Simulation summary

Al2 Co1 [P-62m]
functional: DFT (r2SCAN)
CIE L*: 72
a* (CIELAB colour): 2
b*: -2
colour coordinate C* (CIELAB): 3

Pd1 Pt1 Zn1 [Cm]
functional: DFT (r2SCAN)
CIE L*: 82
a* (CIELAB colour): 1
b*: 5
colour coordinate C* (CIELAB): 5

Ga1 Pd2 Y6 [Immm]
functional: DFT (r2SCAN)
CIE L*: 78
a* (CIELAB colour): -2
b*: 3
colour coordinate C* (CIELAB): 4

Mn3 Rh1 Ti4 [Pmmm]
functional: DFT (r2SCAN)
CIE L*: 77
a* (CIELAB colour): 2
b*: 0.00
colour coordinate C* (CIELAB): 2

Ga3 Ir1 Ru2 [P4/mmm]
functional: DFT (r2SCAN)
CIE L*: 68
a* (CIELAB colour): -2
b*: -5
colour coordinate C* (CIELAB): 5

Al16 Ir7 Nb6 [Fm-3m]
functional: DFT (r2SCAN)
CIE L*: 79
a* (CIELAB colour): -4
b*: 3
colour coordinate C* (CIELAB): 5

Au8 Bi1 Sr3 [R3m]
functional: DFT (r2SCAN)
CIE L*: 81
a* (CIELAB colour): 3
b*: 7
colour coordinate C* (CIELAB): 7

Bi4 Sc5 Sn1 [I4/m]
functional: r²SCAN+rVV10
CIE L*: 72
a* (CIELAB colour): 0.00
b*: -2
colour coordinate C* (CIELAB): 2

FeRuSi2 [P4/mmm]
functional: DFT (r2SCAN)
CIE L*: 72
a* (CIELAB colour): -2
b*: 0.00
colour coordinate C* (CIELAB): 2

Al1 C1 Nb1 Zr1 [P6_3mc]
functional: DFT (r2SCAN)
CIE L*: 73
a* (CIELAB colour): 3
b*: -4
colour coordinate C* (CIELAB): 5

In5 Mg4 Zn1 [P4/mmm]
functional: DFT (r2SCAN)
CIE L*: 95
a* (CIELAB colour): -1
b*: 1
colour coordinate C* (CIELAB): 2

EuPd2Al3 [P6/mmm]
functional: DFT (r2SCAN)
CIE L*: 80
a* (CIELAB colour): 1
b*: 9
colour coordinate C* (CIELAB): 9

cubic perovskite strontium ferrate(IV) [Pm-3m]
functional: r²SCAN+U
CIE L*: 56
a* (CIELAB colour): 1
b*: -13
colour coordinate C* (CIELAB): 14

Mo2TeSe2S [P3m1]
functional: r²SCAN+rVV10
CIE L*: 72
a* (CIELAB colour): -2
b*: -2
colour coordinate C* (CIELAB): 3

Al1 Ni5 Si1 [P4/mmm]
functional: DFT (r2SCAN)
CIE L*: 84
a* (CIELAB colour): 0.00
b*: 7
colour coordinate C* (CIELAB): 7

Al1 Mg4 Y5 [P4/mmm]
functional: DFT (r2SCAN)
CIE L*: 78
a* (CIELAB colour): 1
b*: -1
colour coordinate C* (CIELAB): 1

Hf1 Zn2 Zr1 [Fm-3m]
functional: DFT (r2SCAN)
CIE L*: 80
a* (CIELAB colour): -2
b*: 2
colour coordinate C* (CIELAB): 2

Ag5Al4 [C2/m]
functional: DFT (r2SCAN)
CIE L*: 87
a* (CIELAB colour): 0.00
b*: 1
colour coordinate C* (CIELAB): 1

SrAu6Zn [P4/mmm]
functional: DFT (r2SCAN)
CIE L*: 85
a* (CIELAB colour): 0.00
b*: 17
colour coordinate C* (CIELAB): 17

RhVO4 [Cmmm]
functional: DFT (r2SCAN)
CIE L*: 67
a* (CIELAB colour): 5
b*: 8
colour coordinate C* (CIELAB): 10

Si2 Sr1 Zn2 [I4/mmm]
functional: DFT (r2SCAN)
CIE L*: 76
a* (CIELAB colour): 2
b*: -3
colour coordinate C* (CIELAB): 4

Sc2RuZn4 [P4/nmm]
functional: DFT (r2SCAN)
CIE L*: 79
a* (CIELAB colour): 1
b*: 0.00
colour coordinate C* (CIELAB): 1

Ca4RhPd3 [P4/mmm]
functional: DFT (r2SCAN)
CIE L*: 84
a* (CIELAB colour): 2
b*: 10
colour coordinate C* (CIELAB): 11

Ca2 Li1 Pd3 [R-3m]
functional: DFT (r2SCAN)
CIE L*: 76
a* (CIELAB colour): -1
b*: 0.00
colour coordinate C* (CIELAB): 1